Computed values

We ran r2SCAN+rVV10 on Y-doped polar orthorhombic (Pca2_1) ZrO$_{2}$ with Y on 6.25% of cation sites, compensating vacancies on 1.56% and uncompensated vacancies on 1.56% of the O sites (σ = 0, single SQS configuration, Zr$_{30}$Y$_{2}$O$_{62}$) and found that its volume per cation site is 34.16 Å3 and its mean polar displacement of the anions from their fluorite sites is 0.270 Å.

When antipolar orthorhombic (Pbca) Hf0.5Zr0.5O2 with Gd on 6.25% of the cation sites, Ge on 3.12% of the cation sites and compensating vacancies on 1.56% of the O sites (stress-free, one quasi-random Zr15Hf14Gd2GeO63 cell) is calculated with r2SCAN+rVV10, the volume per cation site is 33.55 Å3.

We ran r2SCAN+rVV10 on wz-GaN:Zn,Zr with 16.7% Zn and 16.7% Zr as percentages of all cation sites ((0001) film, equibiaxial strain +2%, one SQS realization, cell contents Ga$_{32}$Zn$_{8}$Zr$_{8}$N$_{48}$) and found that its volume per cation site is 24.62 Å3, its c-to-a ratio is 1.537, its mean internal coordinate u is 0.3907 and its mean in-plane stress (tensile positive) is 6.2 GPa.

We ran r2SCAN+rVV10 on tetragonal (P42/nmc) Hf0.5Zr0.5O2 with Ge on 3.12% of the cation sites and uncompensated vacancies on 1.56% of the O sites (stress-free, one quasi-random Zr16Hf15GeO63 cell) (remark: the tetragonal cell is distorted, and is tetragonal only on average; the atoms moved further after the cell was relaxed, which leaves some stress) and found that its volume per cation site is 33.25 Å3.